At the PBE+D3(BJ) level, ordered Mo0.5W0.5Se2 in No. 164 (uniaxially strained by +2.4% along [11-20]) shows a m_h* (harmonic average over directions) of 0.871 m_e, a strain energy per atom of 5.933 meV/atom and a uniaxial stress (tension positive) of 3.967 GPa.

At the DFT-PBEsol level, Zn2SiMoO7 in No. 8 (fixed Cd2SiMoO7 cell) (remark: doubtful) shows a m_h* (harmonic average over directions) of 2.950 m_e.

At the revPBE+D3(BJ) level, LaLuO3 in No. 167 (at 4 GPa) shows a m_h* (harmonic average over directions) of 0.939 m_e.

At the DFT-PBE level, Ca2AlVO6 in No. 225 (at 6 GPa) (remark: doubtful) shows a m_h* (harmonic average over directions) of 1.062 m_e.